Calculated properties

Ta3Ge4Si2 in C2 by GGA-PBEsol => E_form -0.4 eV/atom
PtNiGeSi in Pmn21 by GGA-PBE (remark: doubtful: it includes the strain energy of another functional's geometry) => E_form -0.4 eV/atom
In in P63/mmc, (10-10) surface, 5.7 Å film by PBE+rVV10L => E_vac − EF 4.1 eV [measured: In (tetragonal, I4/mmm): work function 4.12 eV]
InAl3N4 in P3m1, (11-20) surface, 8.0 Å film by HSEsol => CBM depth below vacuum 3.6 eV
WMoN in I41md, (110) surface, 6.0 Å film by GGA-PBE => E_vac − EF 4.2 eV
Sc2AlInN4 in Cm by SevenNet-l3i5 (machine-learned potential) => E_form -1.1 eV/atom
HfTa4C5 in C2/m, neutral Ta vacancy (site 2 of 2), 30-atom cell by optB88-vdW => mean density of states in a window of roughly ±0.4 eV centred on EF 0.251 states/eV per atom
InSbSeTe2 in R3m, sheet, 3 layers by PBE+D3(BJ) => mean nearest-neighbor separation 2.911 angstrom, z_max − z_min of the atomic positions 26.04 angstrom, average interlayer distance d 9.559 angstrom
S phase (MgCuAl2), (001)-oriented surface, thickness t = 14.1 Å by BLYP => mean density of states in a window of roughly ±0.2 eV centred on EF 0.371 states/eV per atom
NbV2MoO6 in R3, Zr substituting for Nb, 1 in 4 by PBE+D2 (remark: doubtful) => total magnetic moment per cell 11 Bohr magnetons, max. atomic spin moment ms 1.378 Bohr magnetons
CdZn3O4 in P3m1 by GGA-PBEsol => cell parameter a 3.299 angstrom, length of lattice vector c 10.90 angstrom
TiVSi4 in Amm2 by PET-OMat-S (machine-learned potential) => incompressibility 142 GPa
MgZn2HgSe4 in Pmm2 by GGA-PBE => ρ 5.346 g/cm^3, mean nearest-neighbor separation 2.534 angstrom, cell parameter a 4.181 angstrom, unit-cell parameter b 8.331 angstrom, length of lattice vector c 5.988 angstrom, mean Zn–neighbor distance (4 nearest neighbors) 2.503 angstrom
Sn4GeC3 in P-43m by PW91 => G_VRH 52.74 GPa, modulus of elasticity (Hill average) 132.7 GPa, frequency of the highest optical mode at Γ in the computed cell 501.1 cm-1, formation energy referenced to the F-43m phases of SnGe and SnC 217.7 meV/atom
MoRe3S4Te4 in R3m, neutral antisite Mo on the Te sublattice (MoTe) (next to 3 Re), 48-atom supercell, referenced to the pure elements by PET-OMAD-S (machine-learned potential) => formation energy E_f 3.3 eV
Zr2Ti2S5Se3, sheet by HSE06 hybrid DFT => calculated energy band gap 0.6 eV